Computed values

interstitial H in a non-crystalline In-W-Zn mixed oxide (In:W:Zn = 3:1:2 by moles of metal), q = -1, H–In = 1.76 Å, H–Zn = 1.80 Å, nearest O at 2.38 Å from H by r²SCAN (remark: a learned potential made the glass; this method's wavenumbers just missed their lab check) -> highest harmonic vibrational frequency of H 1737 cm⁻¹, net atomic charge of H from Bader analysis -0.39 e
lone Nb ad-atom on Mo(211) by transition-state theory on PBEsol with r2SCAN+rVV10's prefactor (remark: the same calculation in r2SCAN+rVV10 missed its lab check on barriers; the prefactor is assumed, and may be tenfold off) -> single-path rate of place exchange between adatom and surface atom at 25 °C 2.2e-09 s⁻¹, single-path rate of place exchange between adatom and surface atom at 100 °C 3.7e-05 s⁻¹, single-path rate of place exchange between adatom and surface atom at 250 °C 2.5 s⁻¹, single-path rate of place exchange between adatom and surface atom at 400 °C 1200 s⁻¹
pyridine adsorbed on amorphous Si3N4 with 4.3 F and 4.3 NH per nm², not dissociated, surface concentration 0.86E14 cm-2 by r2SCAN+rVV10 (remark: one small patch, and a learned potential made the glass; the surface is metastable, as it has a lower form) -> adsorbate charge state from Bader charge analysis (net charge, electron gain negative) 0.03 e, vacuum energy level shift on adsorption -1.30 eV
elementary step SiHCl$_3$* → SiCl$_3$* + H* on the Si termination of Mo$_3$Si(110) at 11.8 nm⁻² N precoverage, in-plane cell area 1.35 nm² by rev-vdW-DF2 (remark: this method missed its lab check on clean surfaces' barriers; the layer has a lower arrangement that the search missed; the surface itself rearranges; counts from the reactant's rearranged layer; may include a further rebuilding of the surface) -> E$_a$,app (from the gas-phase reactant) 0.06 eV
second intermediate of the Si(OH)$_3$–NHSi(NH$_2$)$_3$ cluster (modelling silicon nitride) during hydrolytic cleavage of its Si–N bond in water, 3 further explicit waters, in pure water, associative path; at this point: adduct by ωB97M-V/SMD//B3LYP-D4 -> bond order (Wiberg) of the Si–N linkage to the departing fragment 0.35, intrinsic atomic orbital (IAO) charge on the Si center 1.86 e, leaving N atom charge (IAO) -0.95 e
rhombohedral LaAlO3 [R-3c], interstitial C by r2SCAN with HSE06 band edges (remark: r2SCAN misplaces the host's 4f levels; a lower state may be missing; an unsure finite-size correction; a charge may not be stable; the host's gap may be too narrow) -> (4+/3+) defect level above the top of the valence band 2.42 eV, (4+/3+) defect level below the bottom of the conduction band 2.90 eV
a-InGaO (In:Ga = 1:1), In atom (bonded to 5 O and 1 H; to 5 O without the defect; 2.04 Å from the defect) at interstitial H (charge -1; as H on metal; nearest metals Ga at 1.6 Å, In at 2.0 Å, Ga at 2.7 Å, In at 2.7 Å and Ga at 3.3 Å) by r²SCAN (remark: not checked against measurements; a learned potential made the glass; usually not the lowest form at this charge; without the cell's charged background, about 0.2 eV higher per unit of positive charge; with the core hole its sign may differ) -> initial-state contribution to the In 1s binding energy shift from the average over In atoms in the defect-free film -0.06 eV, initial-state In 1s core-level binding energy shift relative to the same atom in the defect-free structure 0.06 eV
H interstitial near the amorphous HfO$_2$/amorphous SiO$_2$ interface, z = 0.8 Å into a-HfO$_2$ (z = 0 at interface 1), nearest bonded atoms 1 O at q = +1 and 2 Hf at q = -1, ε$_F$ = ε$_{VBM}$ of a-HfO$_2$, μ set by molecular H$_2$ by HISS (remark: one site in one model; the H stays a proton, with its electrons on the stack's own atoms; not checked against measurements) -> formation energy (q = 0) 1.93 eV
amorphous HfO$_2$ surface at a coverage of 6.7 OH per nm², Cl atom (in AlCl2; bonded to Al; accepting 2 H bonds from O) of the adsorbed product of the step O-H* + AlCl3 → O-AlCl2* + HCl, adsorbate coverage of 0.84 per nm² by PBEsol ΔSCF on r2SCAN+rVV10 geometries (remark: not checked against measurements; one small patch, and a learned potential made the glass; the product may have lower forms) -> Cl 2p3/2 BE shift (reference: Cl attached to Al in AlCl$_3$ vapor) -2.80 eV
amorphous In-Ga-Zn oxide (In:Ga:Zn = 5:1:6), Ga atom (bonded to 5 O; 3.65 Å from the defect) at an O vacancy (charge +2; the missing O was bonded to 2 In and 2 Zn; nearest metals Zn at 2.2 Å, In at 2.2 Å, Zn at 2.6 Å, In at 2.6 Å and Ga at 3.3 Å) by r²SCAN (remark: such values missed their lab check; a learned potential made the glass) -> ⁷¹Ga C_Q 18.3 MHz, η$_Q$ 0.29
rutile GeO$_2$ [P4$_2$/mnm, No. 136], complex formed by Si substituting for Ge and a Ge vacancy defect (SiGe–VGe), charge -3, spin 1/2, about C1 symmetry, nucleus: Ge with 6 O at 1.85 to 1.96 Å, 3.66 Å from the atom with the most spin by HSE06 -> ⁷³Ge NQCC (eQV_zz/h) -25.4 MHz, quadrupolar asymmetry parameter η$_Q$ 0.86, spin-up minus spin-down electron count in the atom's Voronoi cell -0.001 electrons, p-orbital spin population in the atom's PAW sphere -0.001 electrons
H-terminated Ge(110) (apart from the reaction site), band of the antisymmetric B-H stretch of BH2 bonded to two Ge (one mode per cell) at the reacting site after the step B2H6(g) → BH3* + BH3(g) (at two bonded surface atoms (bare Ge and bare Ge)), in-plane cell area of 1.4 nm² by GGA-PBEsol (remark: not checked against measurements; the product may have lower forms) -> out-of-plane IR intensity per cell 1.8 km/mol
hydroxylated wurtzite ZnO(0001) (5.6 bridging OH/nm²), surface O atom (bonded to H and Zn; accepting an H bond from O; 0.6 Å above the adsorbate-free surface's top heavy atom) beside the adsorbed product of the step OH* + H2O2 → OOH* + H2O, adsorbate coverage of 0.92 per nm² by r2SCAN+rVV10 (remark: the slab has an unscreened polarization field; the product may have lower forms) -> O-H bond distance 0.96 Å, O-Zn bond distance 1.93 Å, H···acceptor distance of the hydrogen bond accepted from O 1.49 Å
Al$_2$O$_3$(1$\bar{1}$02) (α phase, clean surface), ordered monolayer of the thiol C8H18S (R-SH → RS* + H*, R = octyl, H* on a surface anion), grafting density 2.74 molecules/nm², 2 per simulation cell by rev-vdW-DF2 (remark: not checked against measurements) -> SAM formation energy per molecule vs the unfunctionalized surface and gas-phase precursor (negative if exothermic) -1.93 eV, energy change per unit area on reaction of the gas with the uncoated surface (negative if energy is released) -5.3 eV/nm²
reaction of HfF$_4$ with Si$_2$Cl$_6$ to form Hf(SiCl$_3$)F$_3$ and SiCl$_3$F in the gas phase by ωB97X-D3(BJ) -> r(Si–F) for the bond formed in the second product 1.58 Å, MBO of the newly formed Si–F bond in product 2 1.18, Hirshfeld atomic charge of Si in the second reaction product 0.42 e
hafnium nitride (HfN) [Fm$\bar{3}$m, No. 225], free-standing 0.43 nm diameter [111] nanowire, 10-atom Hf$_5$N$_5$ repeat unit by r²SCAN (remark: not checked against measurements; magnetic here, unlike the bulk, perhaps spuriously; not relaxed again in its lowest spin state) -> per-atom excess energy E$_{exc}$ vs. bulk (0 K) 1.961 eV/atom, excess energy per unit nominal surface area at 0 K 2.97 J m-2